Formula  System  Functional  Remark  Shortest edge of the pseudocubic cell [Å]  Middle edge of the pseudocubic cell [Å]  Longest edge of the pseudocubic cell [Å]
non-polar orthorhombic (Pbcn) HfO2 with N on 9.38% of the anion sites and compensating vacancies on 4.69% of the O sites  no applied stress or strain, modeled with a Hf32O55N6 cell  DFT (r2SCAN)  not checked against measurements  4.987  5.242  5.685